First-principles data

[r²SCAN] Mn-substituted Si3Ge (P-4m2, 2.08% of Si atoms replaced, dopant density 7.5×10²⁰ cm⁻³), ordered alloy, periodic array of neutral dopants, site beside 2 Si and 2 Ge, at the undoped r2SCAN lattice, site symmetry mm2, no spin-orbit coupling (remark: not checked against measurements; another form is close in energy, and other methods may prefer it; its carriers are neither clearly free nor bound; the valence band edge is ill-defined): shift on doping of the fourth-lowest level into which the valence band edge splits (majority spin) = 0.580 eV, spectral weight of the fourth-lowest level into which the valence band edge splits (majority spin) = 21 %